First-principles data

| crystal | case | functional | remark | transition level above valence band of GaN (0/-1) [eV] |
|---|---|---|---|---|
| Ga at the Si site near the Si$_{3}$N$_{4}$-on-GaN polar-face interfaces | 5.6 Å into the amorphous Si3N4 from interface 1, the Ga face, (0001), of GaN against Si3N4, at a site bonded to 4 N | HISS | one site in one model; a metastable level in HSE06; the same calculation in HSE06 missed its lab check | 2.00 |